DFT results

HSE predicts that Zn2Al2S5 (P21, #4) has a calculated band gap of 4.3 eV.
r²SCAN predicts that La8In23 (P4/mmm, #123) (without spin polarization) has a calculated band gap of 0.0 eV.
HSE gives Ba3PtO4 (P4/mbm, #127) a calculated band gap of 1.2 eV.
HSE06+D3 gives Ag2SiSe2S (Cmc21, #36) a calculated band gap of 1.8 eV.
r²SCAN gives ScZr2N2 (R-3m, #166) a calculated band gap of 0.0 eV.
HSE06+D3 gives Cu2HgGeTe4 (I-42m, #121) a calculated band gap of 0.5 eV.
HSE predicts that Al48Ge11SiO96 (C2/m) has a calculated band gap of 6.0 eV.
r²SCANh predicts that Zn8ScO5(BO3)2(OH)3 (C2, #5) (without spin polarization) has a calculated band gap of 3.7 eV.
r²SCAN+rVV10 predicts that SrCa3La2Sb2O12 (P1, #1) has a calculated band gap of 4.7 eV.
HSE gives AgCd15Be8O24 (P1, #1) a calculated band gap of 1.8 eV.
HSE predicts that Ag2CdSnTe3S (P1, #1) has a calculated band gap of 0.9 eV.
DD-r²SCANH with spin-orbit coupling gives CsSb2O4(PO4) (C2/m, #12) a calculated band gap of 6.4 eV.
an optimally tuned hybrid with spin-orbit coupling gives SrCu2GeSe4 (P3121) a calculated band gap of 2.0 eV.
r²SCAN gives La2Sn2O7 (P21/c) a calculated band gap of 2.5 eV. In experiments on La2Sn2O7 (cubic, Fd-3m), the optical gap is 3.93 eV (hydrothermal powder, 13 nm crystallites, from absorption edge, UV-vis diffuse reflectance).
r²SCAN predicts that PrCoAl4 (Pmma, #51) (remark: 4f levels left out) has a calculated band gap of 0.0 eV.
HSE gives BiMgCrO5 (P21/c) a calculated band gap of 1.9 eV.
r²SCAN predicts that TlAg7Al8S16 (P1, #1) (without spin polarization) has a calculated band gap of 1.6 eV.
DD-r²SCANH with spin-orbit coupling predicts that Ga2Te3 (Cc, #9) has a calculated band gap of 1.3 eV. As measured, Ga2Te3 (F-43m) has a band gap of 1.1 eV (298 K).
HSE06+D3 gives Pb23GeO24 (Amm2) a calculated band gap of 1.6 eV.
HSE predicts that Te2Se (P63mc, #186) has a calculated band gap of 0.6 eV.
r²SCANh predicts that Pb16ThTi7O32 (Cm, #8) has a calculated band gap of 3.4 eV.
HSE06 with spin-orbit coupling predicts that Cu2ZnSiSe2S2 (Pmn21) has a calculated band gap of 2.3 eV.
HSE gives In31RhTe16S32 (P1, #1) a calculated band gap of 1.4 eV.
HSE gives In27P26N (F-43m) a calculated band gap of 0.9 eV.
HSE predicts that Gd24BiGa7O48 (Cm, #8) has a calculated band gap of 3.7 eV.
DD-r²SCANH with spin-orbit coupling predicts that GeSi7O16 (P3121, #152) has a calculated band gap of 10.0 eV.
HSE predicts that InNb3O9 (P21, #4) has a calculated band gap of 4.2 eV.
r²SCAN predicts that NaHgAsO4 (Cmcm, #63) has a calculated band gap of 1.3 eV.
r²SCAN predicts that K16Na16ThO3(TeO3)15 (P3, #143) (without spin polarization) has a calculated band gap of 3.0 eV.
r²SCANh predicts that Ba16BiP7O24N8 (Cm, #8) has a calculated band gap of 2.8 eV.
an optimally tuned hybrid with spin-orbit coupling predicts that Y(NO3)3 (P21/c, #14) has a calculated band gap of 7.5 eV.
HSEsol predicts that Ca8Y7Bi8AlSe32 (Cm, #8) has a calculated band gap of 1.5 eV.